{"compound": "non-crystalline InGaZnO4 formed by cooling at 3 kelvin per picosecond", "system": "Zn atom (with a share of the trapped electrons; neighbours O at 2.07, 2.12 and 2.16 Å; nearest metal Ga at 2.61 Å; 1.68 Å from the defect) at an O vacancy holding one H (charge -1; as H on metal; the missing O was bonded to 2 Ga and 1 Zn; nearest metals Ga at 1.6 Å, Zn at 1.7 Å, Ga at 2.1 Å, Ga at 3.1 Å and Zn at 3.5 Å)", "method": "HSE06 ΔSCF on r2SCAN geometries", "remark": "not checked against measurements; a learned potential made the glass; it may ionize in a larger cell; metals trap two of the electrons, and in HSE06 such forms are almost never as stable as charge +1; without the cell's charged background, about 0.2 eV higher per unit of positive charge", "core-electron binding energy shift ΔCEBE of Zn 2p from the Zn mean in the defect-free film [eV]": 0.03}